Computed values

PBEsol (partly with r2SCAN force constants) + T-matrix and Boltzmann transport run on monoclinic Ga2O3, Al interstitial, defect charge +3, conc. 1E20 cm-3, temp. 300 K, relaxation-time approx., w/o free-carrier scattering (remark: the same calculation in r2SCAN missed its lab check on dopants that give free carriers; the defect's scattering is probably a little low) finished: frequency below which phonons carry 50% of the heat = 1.6 THz, mean free path below which phonons carry 50% of the heat = 84 nm
PBEsol (partly with r2SCAN force constants) + T-matrix and Boltzmann transport run on zinc-blende GaSb, Mn at the Ga position, RTA at 300 K, q = -1, S = 5/2, n_def = 1×10²⁰ cm⁻³, without phonon–carrier scattering (remark: the same calculation in r2SCAN missed its lab check on dopants that give free carriers; the defect's scattering is probably a little low; leaves out scattering by the defect's spin or reorientation; the host's gap nearly or wholly closes in this functional) finished: frequency below which phonons carry 50% of the heat = 0.96 THz, mean free path below which phonons carry 50% of the heat = 320 nm
HSE06 (partly with r2SCAN force constants) + T-matrix and Boltzmann transport run on zinc-blende AsGa (F-43m, No. 216), Cr interstitial, RTA at 300 K, q = +1, S = 5/2, n_def = 1×10²⁰ cm⁻³, without phonon–carrier scattering (remark: the same calculation in r2SCAN missed its lab check on dopants that give free carriers; the defect's scattering is probably a little low; leaves out scattering by the defect's spin or reorientation) finished: frequency below which phonons carry 50% of the heat = 1.4 THz, mean free path below which phonons carry 50% of the heat = 250 nm
r2SCAN + T-matrix and Boltzmann transport run on β-CSi, Y at the Si position, RTA at 300 K, q = +1, S = 2/2, n_def = 1×10²⁰ cm⁻³, without phonon–carrier scattering (remark: this method missed its lab check on dopants that give free carriers; the defect's scattering is probably a little low; leaves out scattering by the defect's spin or reorientation; may not be converged in the phonon mesh) finished: frequency below which phonons carry 50% of the heat = 2.7 THz, mean free path below which phonons carry 50% of the heat = 210 nm
r2SCAN + T-matrix and Boltzmann transport run on diamond cubic Si (Fd-3m), Ir on Si's site, charge -1, no free-carrier scattering, 1e20 defects/cm³, 300 K, relaxation-time approximation (remark: this method missed its lab check on dopants that give free carriers; rough, as its electronic state depends on the k-points) finished: frequency below which phonons carry 50% of the heat = 4.5 THz, mean free path below which phonons carry 50% of the heat = 37 nm